Within DFT (PBEsol), Al_Cd in chalcopyrite CdSnAs2 (I-42d) (substituted fraction x = 1/8) is found to have a theoretical gap between filled and empty levels of 0.000 eV.

Within HSE06 hybrid DFT, S_i^0 in lanthanum chromium aluminum sulfide (La3CrAlS7) (P63) (cell size N_atoms = 24) (remark: doubtful: the cells may differ in a second way, such as a distortion that only some of them made, so their differences needn't come from the stated change) is found to have a theoretical gap between filled and empty levels of 1.654 eV.

Re_Zn in zinc telluride (ZnTe) (P6422) (substituted fraction x = 1/12) was studied in DFT (PBEsol), where its theoretical gap between filled and empty levels equals 0.000 eV.

Within HSE06 hybrid DFT, Sn_Sb in a sheet of AgSbGa2S5 (substituted fraction x = 1/4) is found to have a theoretical gap between filled and empty levels of 0.000 eV.

Within HSE06 hybrid DFT, Lu_Sn in kesterite-type Cu2ZnSnSe4 (substituted fraction x = 1/4) is found to have a theoretical gap between filled and empty levels of 0.000 eV.

Within DD-PBE0, Cl_i^0 in lithium barium indium chloride (LiBaInCl6) (P312) (cell size N_atoms = 27) is found to have a theoretical gap between filled and empty levels of 3.807 eV, a net spin moment of the cell of 1 μB and a largest spin moment on one atom of 0.598 μB.

Pb substituting for Lu (7-fold site) in Lu3TaO7 (C2221) (1 in 12) was studied in DD-RSH-CAM, where its theoretical gap between filled and empty levels equals 2.345 eV, its net spin moment of the cell equals 1 μB and its largest spin moment on one atom equals 0.268 μB.

Within rVV10, As_S (site 2 of 3) in Sn2GeS3Se3 (P3m1) (substituted fraction x = 1/12) is found to have a theoretical gap between filled and empty levels of 0.000 eV.

SnGe3Si6 (Cm) was studied in vdW-DF-cx (remark: doubtful: the k-points may have missed a band edge, or a crossing of bands), where its theoretical gap between filled and empty levels equals 0.180 eV.

lead tin selenide (PbSnSe2) (P-1) was studied in HSE06 hybrid DFT, where its theoretical gap between filled and empty levels equals 0.172 eV.

Within RS-DDH, Zn_Ni in CdI2-type NiO2 (5.56% Zn doping) is found to have a theoretical gap between filled and empty levels of 0.981 eV, a net spin moment of the cell of 2 μB and a largest spin moment on one atom of 0.307 μB.

Within HSE06 hybrid DFT, tantalum telluride (TaTe4) (C2/c) is found to have a theoretical gap between filled and empty levels of 0.000 eV.

V_O^0 (site 1 of 4) in Hf2TiN2O3 (Amm2) (cell size N_atoms = 48) was studied in HSE06 hybrid DFT, where its theoretical gap between filled and empty levels equals 1.652 eV.

Within AM05, Ag2CdGeSe2Te2 (C2) (remark: doubtful: the k-points may have missed a band edge, or a crossing of bands) is found to have a theoretical gap between filled and empty levels of 0.055 eV.

Within MS1, a substitutional vanadium impurity at the hafnium site (site 2 of 3) in Hf3ZrS5Se3 (P3m1) (substituted fraction x = 1/9) is found to have a theoretical gap between filled and empty levels of 0.000 eV.

Pt_Cu in magnesium copper gallium sulfide (Mg2CuGaS4) (I-42m) (substituted fraction x = 1/5) was studied in evGW0@r2SCAN, where its theoretical gap between filled and empty levels equals 1.701 eV.